We ran r²SCAN on a defect pair of fluorine in an interstitial position and a titanium dopant on a silicon site in 4H-SiC (in its lowest form at each charge) (remark: not checked against measurements) and found that its ΔV$_{rel}$ (q = -1, E$_{F}$ = E$_{V}$) is 14.2 Å^3, its defect relaxation volume in charge state -1 at E$_{F}$ = E$_{CBM}$ is 13.8 Å^3, its gradient of formation energy against tensile biaxial strain, (001) plane, charge -1, p-type limit (E$_{F}$ at VBM) is -338 meV/%, its strain derivative of the defect formation energy for uniaxial stress along [100] (tensile strain positive), charge state -1, E$_{F}$ at the VBM, minimum over defect orientations is -139 meV/% and its maximum strain derivative of the defect formation energy over orientations, uniaxial tension along [100], charge state -1, Fermi level at the VBM is -128 meV/%.
We ran HSEsol on Ca on Ga's site next to Hf on Ga's site in β-Ga2O3 in C2/m (in its lowest form at each charge) (remark: not checked against measurements) and found that its relaxation volume of the defect with charge 0 is 19.9 Å^3, its strain derivative of the formation energy in charge state 0 under tensile biaxial strain in the (001) plane is -339 meV/% and its dE_f/dε (uniaxial stress ∥ [100], tensile ε > 0, q = 0) is -72 meV/%.
We ran HSE on O on N's site next to Sn on Ga's site in wurtzite GaN in P63mc (in its lowest form at each charge) (remark: not checked against measurements) and found that its relaxation volume of the defect with charge 0 is 9.8 Å^3, its strain derivative of the formation energy in charge state 0 under tensile biaxial strain in the (001) plane is -211 meV/%, its dE_f/dε for uniaxial stress ∥ [100] (ε > 0 in tension, q = 0, min. over orientations) is -94 meV/% and its dE_f/dε for uniaxial stress ∥ [100] (ε > 0 in tension, q = 0, max. over orientations) is -27 meV/%.
We ran r²SCAN on bromine in an interstitial position in PtAl$_{2}$ in #225 (most stable site, Br takes a site of Pt and pushes that atom out, Br next to 8 Al and 1 Pt, host Pt displaced off the lattice sites) (remark: rough, from a coarse k-mesh) and found that its trace of the relaxation volume tensor is 22.3 Å^3.
We ran r²SCAN on O trapped at a vacancy of Ni in NiSi in #62 (O next to 3 Si) (remark: rough, from a coarse k-mesh) and found that its trace of the relaxation volume tensor is 1.4 Å^3.
When a defect pair of a silicon vacancy defect and a carbon dopant on a silicon site in alpha-quartz SiO$_{2}$ (in its lowest form at each charge) is calculated with r²SCAN (remark: depends on the cell's size; not checked against measurements), the relaxation volume of the defect with charge 0 is -24.8 Å^3, the strain derivative of the formation energy in charge state 0 under tensile biaxial strain in the (001) plane is -24 meV/%, the dE_f/dε for uniaxial stress ∥ [100] (ε > 0 in tension, q = 0, min. over orientations) is -91 meV/% and the dE_f/dε for uniaxial stress ∥ [100] (ε > 0 in tension, q = 0, max. over orientations) is 108 meV/%.
When a defect pair of a nitrogen dopant on an oxygen site and an aluminum dopant on a scandium site in cubic Sc$_{2}$O$_{3}$ in #206 (in its lowest form at each charge) is calculated with HSE (remark: the pair may not be bound; not checked against measurements), the ΔV$_{rel}$ (q = -1, E$_{F}$ = E$_{V}$) is -4.7 Å^3, the defect relaxation volume in charge state -1 at E$_{F}$ = E$_{CBM}$ is -6.0 Å^3, the biaxial strain coefficient of the defect formation energy ((001) plane, tensile positive), lowest value over all orientations, charge state -1, Fermi energy at the valence-band edge is 58 meV/%, the maximum dE_f/dε over defect orientations for biaxial tensile strain in the (001) plane, q = -1, E$_{F}$ at the VBM is 63 meV/%, the strain derivative of the defect formation energy for uniaxial stress along [110] (tensile strain positive), charge state -1, E$_{F}$ at the VBM, minimum over defect orientations is 5 meV/% and the maximum strain derivative of the defect formation energy over orientations, uniaxial tension along [110], charge state -1, Fermi level at the VBM is 39 meV/%.
We ran DD-r²SCAN on Si on C's site next to interstitial C in C in Fd-3m (in its lowest form at each charge) and found that its ΔV$_{rel}$ (q = +1, E$_{F}$ = E$_{V}$) is 19.1 Å^3, its defect relaxation volume in charge state +1 at E$_{F}$ = E$_{CBM}$ is 20.0 Å^3, its biaxial strain coefficient of the defect formation energy ((001) plane, tensile positive), lowest value over all orientations, charge state +1, Fermi energy at the valence-band edge is -1166 meV/%, its maximum dE_f/dε over defect orientations for biaxial tensile strain in the (001) plane, q = +1, E$_{F}$ at the VBM is -667 meV/%, its strain derivative of the defect formation energy for uniaxial stress along [110] (tensile strain positive), charge state +1, E$_{F}$ at the VBM, minimum over defect orientations is -611 meV/% and its maximum strain derivative of the defect formation energy over orientations, uniaxial tension along [110], charge state +1, Fermi level at the VBM is -282 meV/%.
When a cobalt dopant on a tin site in rutile SnO$_{2}$ in #136 (in its lowest form at each charge) is calculated with HSE (remark: not checked against measurements), the ΔV$_{rel}$ (q = -1, E$_{F}$ = E$_{V}$) is -3.8 Å^3 and the defect relaxation volume in charge state -1 at E$_{F}$ = E$_{CBM}$ is -12.6 Å^3.
When ruthenium in an interstitial position in 3C-GaP (in the lowest form on its migration path) is calculated with HSE (remark: not checked against measurements), the relaxation volume of the defect with charge 0 is 8.3 Å^3.
We ran DD-r²SCAN on a defect pair of fluorine in an interstitial position and a molybdenum dopant on an indium site in bixbyite In$_{2}$O$_{3}$ in #206 (in its lowest form at each charge) (remark: not checked against measurements) and found that its relaxation volume of the defect with charge 0 is 1.4 Å^3.
We ran r²SCAN on B trapped at a vacancy of V in VC in #225 (B next to 4 C, host C displaced off the lattice sites) (remark: run without spin, though r2SCAN would give the crystal moments; rough, from a coarse k-mesh) and found that its trace of the relaxation volume tensor is 0.1 Å^3.